First-principles data

lithium metaphosphate (R3m, No. 160)
functional: GW (G₀W₀@PBEsol)
calculated E_g^dir: 6.743 eV

SnF2Br2 (Cmmm, No. 65), +2.4% equibiaxial strain in (010)
functional: optB86b-vdW
calculated E_g^dir: 1.399 eV

K3Sb2Cl9 (P321, No. 150)
functional: HSE06@PBE
calculated E_g^dir: 3.393 eV

wurtzite magnesium telluride (P63mc, No. 186), (10-10) biaxial strain, ε_∥ = +4.5%, ε_⊥ = 0
functional: RPBE
calculated E_g^dir: 1.957 eV
measured: unstrained MgTe (β, wurtzite, P63mc): band gap 3.49 eV (direct)